rhombohedral Ti2In2N (space group R-3m, no. 166), (10-11) surface, 10.8 Å film
functional: DFT (PBEsol)
surface energy: 1.78 J/m²

rhombohedral BiAlF6 (space group R-3, no. 148)
functional: HSE06 hybrid DFT
calculated widest gap near the Fermi level: 7.159 eV
calculated gap between filled and empty levels: 7.159 eV

sodium antimony disulfide, thin (001)-oriented layer, about 11 Å thick
functional: BEEF-vdW
electron affinity: 4.31 eV

Ni3Fe4Cu (space group Cmmm)
functional: r2SCAN meta-GGA
bulk modulus: 191 GPa

LuNbO4 (space group C2/m)
functional: DFT (PBEsol)
calculated band gap: 3.31 eV

hexagonal Gd2O2S (space group P-3m1), (11-20) surface, 3.8 Å film
functional: HSE03
ionization potential: 5.35 eV

trigonal potassium chromium disulfide (space group P-3m1, no. 164), (11-20) surface, 7.2 Å film
functional: HSEsol
electron affinity: 2.88 eV

MoPt2Ag (space group P4/mmm)
functional: r2SCAN+SOC
calculated band gap: 0.00 eV

orthorhombic Sr2BaCa3N2Sb2 (space group Fmmm, no. 69)
functional: vdW-DF2
bulk modulus: 47 GPa

orthorhombic SrAu2SnS4 (space group I222, no. 23), (010) surface, 7.6 Å film
functional: HSE06 hybrid DFT
calculated smallest direct gap: 2.471 eV

rhombohedral TaNbV2O6 (space group R3, no. 146)
functional: r2SCAN meta-GGA
density of states within about 0.4 eV of the Fermi level: 0.279 states/eV per atom
spin polarisation near the Fermi level: -48.56 %
largest spin moment on one atom: 2.040 μB

triclinic Mg19Sn2In3 (space group P1, no. 1), far pair
functional: DFT (PBEsol)
density of states within about 0.4 eV of the Fermi level: 0.410 states/eV per atom

monoclinic Zr2Ta2MoC5 (space group C2/m, no. 12)
functional: DFT (PBEsol)
density of states within about 0.4 eV of the Fermi level: 0.294 states/eV per atom

monoclinic Au8Cu4Bi (space group C2/m, no. 12), Ag(Au) center (14-fold site), 1 in 16
functional: HSE06 hybrid DFT
density of states within about 0.4 eV of the Fermi level: 0.280 states/eV per atom

tetragonal Ru3CoAl4 (space group I4/mmm, no. 139), (100) surface, 10.4 Å film
functional: vdW-DF-cx
work function: 4.69 eV

orthorhombic chromium(III) oxychloride (space group Pmmn, no. 59), two-dimensional (2D) nanosheet, 1 layer
functional: r2SCAN+rVV10
calculated band gap: 1.54 eV
experiment: bulk CrOCl (Pmmn): band gap 2.8 eV

alpha-copper(II) orthovanadate (space group P-1, no. 2), Br(O) center (site 2 of 4), 1 in 16
functional: B3LYP
calculated gap between filled and empty levels: 0.695 eV
net spin moment of the cell: 5 μB
largest spin moment on one atom: 0.723 μB

orthorhombic RhIn5 (space group Pmma, no. 51), Tl(In) center (site 2 of 4), 1 in 20
functional: MS-B86bl
remark: doubtful: it includes the strain energy of another functional's geometry
substitution energy: 0.13 eV

Ga8P5As3 (space group P3m1), Al substituting for Ga (site 2 of 8), 1 in 24
functional: r2SCAN meta-GGA
substitution energy: -0.44 eV

monoclinic Ag2AsS3 (space group Cm, no. 8)
functional: mBEEF
density of states within about 0.4 eV of the Fermi level: 0.363 states/eV per atom

monoclinic Ti4CO5 (space group C2/m, no. 12)
functional: OFR2
remark: doubtful: it includes the strain energy of another functional's geometry
energy of formation: -2.67 eV per atom

L10 VIr (space group P4/mmm, no. 123), Ni(Ir) center, 1 in 16
functional: optB86b-vdW
remark: doubtful: it includes the strain energy of another functional's geometry
substitution energy: 0.55 eV

orthorhombic MgZnGa2Al2O8 (space group Imm2, no. 44)
functional: SevenNet-0 (machine-learned potential)
bulk modulus: 172 GPa

monoclinic Li11MgNi4Ag2 (space group Cm, no. 8)
functional: HSE06 hybrid DFT
remark: doubtful: it includes the strain energy of another functional's geometry
energy of mixing from Mg6Ni2Ag and Li6Ni2Ag in the P-3m1 structure: -3.229 meV/atom